* HfO2 (space group Pca21), Nb substituting for Hf, 25% Nb: BLYP total spin magnetic moment of the cell 1 Bohr magnetons, largest on-site spin moment 0.441 Bohr magnetons